PBE predicts that TaVMoSi$_6$ (P2, #3) has a lattice constant a of 4.672 angstrom, a cell length b of 6.487 angstrom, a unit-cell parameter c of 4.681 angstrom, a ρ of 6.674 g/cm3, an average nearest-neighbor distance of 2.519 angstrom and a lattice parameter β (conventional cell) of 119.5 °.